Simulation summary

Q: What does transition-state theory on optB88-vdW//r²SCAN+rVV10 give for the reaction HfCl4 → HfCl3* + Cl* at a full inhibitor layer of benzotriazole (bound by benzotriazole + OH* → C6H4N3* + H2O; 4.2 per nm²), less one molecule per cell, on amorphous HfO2 with 6.7 OH/nm² (1.19 nm² supercell, gas pressure 10 Pa) (remark: not checked against measurements; from a constrained structure, not a true saddle; one patch of a glass that a learned potential made; other bonds change too; the product can fall back, so it assumes a further step that takes 1 s; the top may be a constrained point on the way into the layer; with estimated vibrations)?
A: The base-10 logarithm of the per-site net rate in s⁻¹ at 150 °C, assuming no competing reactions is 0.1, the base-10 logarithm of the per-site net rate in s⁻¹ at 250 °C, assuming no competing reactions is -2.5 and the base-10 logarithm of the per-site net rate in s⁻¹ at 350 °C, assuming no competing reactions is -4.2.

Q: What does transition-state theory on optB88-vdW//r²SCAN+rVV10 give for the reaction Ru(cymene)(chd) → Ru(chd)* + cymene* (Ru(cymene)(chd) = (1,3-cyclohexadiene)(p-cymene)ruthenium) at a full inhibitor layer of bis(dimethylamino)dimethylsilane (bound by SiMe2(NMe2)2 → SiC4H12N* + C2H6N*; 1.1 per nm²), less one molecule per cell, on bare TiN(100) (1.78 nm² cell, gas at 10 Pa) (remark: not checked against measurements; a by-product's leaving isn't counted; from a constrained structure, not a true saddle; with estimated vibrations)?
A: The base-10 logarithm of the per-site net rate in s⁻¹ at 150 °C, assuming no competing reactions is -14.3, the base-10 logarithm of the per-site net rate in s⁻¹ at 250 °C, assuming no competing reactions is -10.8 and the base-10 logarithm of the per-site net rate in s⁻¹ at 350 °C, assuming no competing reactions is -9.4.

Task: estimate the transition-state theory on optB88-vdW//r²SCAN+rVV10 result for the reaction O-H* + Cu(dmap)2 → O-Cu(dmap)* + Hdmap (Cu(dmap)2 = bis(1-dimethylamino-2-propoxo)copper) on amorphous SiO2 with 4.1 OH/nm² (1.45 nm² supercell, gas pressure 10 Pa) (remark: r2SCAN+rVV10 missed its lab check on sticking probabilities; no saddle was found; one patch of a glass that a learned potential made; the slab has a lower form).
Answer: base-10 logarithm of the per-site net rate in s⁻¹ at 150 °C, assuming no competing reactions 3.2, base-10 logarithm of the per-site net rate in s⁻¹ at 250 °C, assuming no competing reactions 4.1, base-10 logarithm of the per-site net rate in s⁻¹ at 350 °C, assuming no competing reactions 4.1 and base-10 logarithm of the per-site net rate in s⁻¹ at 450 °C, assuming no competing reactions 4.1

Q: What does transition-state theory on rev-vdW-DF2//r²SCAN+rVV10 give for the reaction [C6H13S]* + Ru(tmm)(CO)3 → [C6H13S]Ru(tmm)(CO)2* + CO (Ru(tmm)(CO)3 = tricarbonyl(trimethylenemethane)ruthenium) at a full inhibitor layer of hexanethiol (bound by HexSH → C6H13S* + ½ H2; 6.1 per nm²), less one molecule per cell, on bare Cu(111) (1.48 nm² cell, gas at 10 Pa) (remark: not checked against measurements; a structure isn't fully relaxed; from a constrained structure, not a true saddle; the final products' energy is unknown; with estimated vibrations)?
A: The base-10 logarithm of the per-site net rate in s⁻¹ at 150 °C, assuming no competing reactions is -38.6, the base-10 logarithm of the per-site net rate in s⁻¹ at 250 °C, assuming no competing reactions is -31.4 and the base-10 logarithm of the per-site net rate in s⁻¹ at 350 °C, assuming no competing reactions is -26.5.

Q: What does transition-state theory on optB88-vdW//r²SCAN+rVV10 give for the reaction [C6H5N]H* + SiH(NMe2)3 → [C6H5N]SiH(NMe2)2* + HNMe2 (SiH(NMe2)3 = tris(dimethylamino)silane) at a full inhibitor layer of aniline (bound by aniline → C6H6N* + ½ H2; 2.7 per nm²) on bare W(110) (1.48 nm² cell, gas at 10 Pa) (remark: not checked against measurements; with estimated vibrations)?
A: The base-10 logarithm of the per-site net rate in s⁻¹ at 150 °C, assuming no competing reactions is -17.3, the base-10 logarithm of the per-site net rate in s⁻¹ at 250 °C, assuming no competing reactions is -14.8 and the base-10 logarithm of the per-site net rate in s⁻¹ at 350 °C, assuming no competing reactions is -13.0.